Computed values

At the r²SCAN level, an O atom (bonded to 2 In and 1 Ga; 3.71 Å from the defect) at interstitial H (charge -1; as a hydroxyl; nearest metals In at 2.5 Å, In at 2.7 Å, Zn at 2.7 Å, In at 2.7 Å and In at 2.9 Å) in InGaZnO₄ in a low-density amorphous state at 5.53 g/cm³ (remark: such values missed their lab check; a learned potential made the glass; metals trap two of the electrons, and in HSE06 such forms are almost never as stable as charge +1; includes a lasting rearrangement of the glass) shows a ¹⁷O C_Q of 5.75 MHz and a quadrupolar asymmetry of 0.25.